compound  case  theory  remark  result
defect-free Si-O bonding site near the interface of an a-SiO$_{2}$ film on a-InGaZnO$_{4}$ (model 2)  2.1 Å into the amorphous SiO2 from interface 1, total charge 0, reaction: Si-O + a free H atom → Si• + H-O  LC-ωPBE  one path at one site in one model; an end point may not be fully relaxed; the path dips below its start; not checked against measurements  energy of the initial state relative to the neutral site alone and a free H atom 0.13 eV
O vacancy near the interface of monoclinic HfO$_{2}$(001) on amorphous SiO$_{2}$  2.2 Å into the amorphous SiO2 from interface 1, total charge 0, reaction: among the atoms of Si-Si + a free H atom, a step that breaks Si-Si and Si-O and forms Si-H  r2SCAN meta-GGA  one path at one site in one model; the start is hardly a minimum; not checked against measurements  energy of the initial state relative to the neutral site alone and a free H atom -0.07 eV
O vacancy near the interface of orthorhombic Hf$_{0.5}$Zr$_{0.5}$O$_{2}$(100) on amorphous SiO$_{2}$  5.0 Å into the amorphous SiO2 from interface 1, total charge 0, reaction: Si-Si + a free H atom → Si• + H-Si, or a bridge of H  LC-ωPBE  one path at one site in one model; may include a change elsewhere in the stack; not checked against measurements  energy of the initial state relative to the neutral site alone and a free H atom 0.05 eV; energy of the transition state relative to the neutral site alone and a free H atom 0.10 eV; energy of the final state relative to the neutral site alone and a free H atom -1.31 eV